Calculated properties

| formula | symmetry | theory | Hill shear modulus [GPa] | VRH-averaged elastic modulus E [GPa] | elastic modulus C11 [GPa] | elastic modulus C12 [GPa] | elastic modulus C13 [GPa] | elastic modulus C33 [GPa] |
|---|---|---|---|---|---|---|---|---|
| tetragonal Pt5Co | P4/mmm | EAM (force field) | 67.95 | 188.0 | 381.8 | 210.0 | 236.6 | 300.4 |